Simulation summary

Crystal	Case	Method	Remark	Result
isolated neutral Mo–Au diatomic system	lowest electronic state located, positive if the negative end points away from Au	scalar-relativistic r²SCAN	-	μ(R = 0.8 Å) -1.18 D; μ(R = 0.9 Å) -0.98 D; μ(R = 1 Å) -1.02 D; μ(R = 1.1 Å) -4.58 D; μ(R = 1.2 Å) -4.88 D; μ(R = 1.3 Å) -0.27 D
gaseous SnMe4	name: tetramethyltin	ωB97M-V without VV10//ωB97X-D3(BJ)	-	net dipole moment 0.00 D
gaseous BCl2(OH)	-	PBE0-D3(BJ)	-	permanent electric dipole moment 1.74 D; ε_HOMO -9.11 eV; calculated HOMO-LUMO energy gap 8.61 eV; zero-point correction 57.0 kJ/mol; molar entropy under standard conditions of pressure, 298 K 296 J/(mol K); harmonic vibrational frequency of the most intense IR band 1131 1/cm
gaseous AlCl3(OH2)	name: aquatrichloroaluminium	ωB97M-V without VV10//ωB97X-D3(BJ)	-	net dipole moment 5.12 D
gaseous W(O)Me2	name: dimethyloxotungsten	ωB97M-V without VV10//ωB97X-D3(BJ)	a ground state's spin is unsure	net dipole moment 2.56 D
gaseous B(OEt)	name: ethoxoboron	ωB97M-V without VV10//ωB97X-D3(BJ)	-	net dipole moment 4.33 D
isolated neutral Cl–Rb diatomic system	lowest electronic state located, positive if the negative end points away from Rb	scalar-relativistic r²SCAN	-	μ(R = 0.5 Å) 1.72 D; μ(R = 0.6 Å) 2.11 D; μ(R = 0.7 Å) 1.57 D; μ(R = 0.8 Å) 1.33 D; μ(R = 0.9 Å) 1.05 D; μ(R = 1 Å) 0.90 D
gaseous RuH(Me-amd)2(OH)(CO)	Me-amd: N,N'-dimethylacetamidinate	ωB97X-D3(BJ)	-	net dipole moment 2.19 D